Calculations on CoS$_{2}$Zn (Cm, No. 8) with DFT-LDA (remark: doubtful: it includes the strain energy of another functional's geometry) yield a formation enthalpy of -0.52 eV atom⁻¹.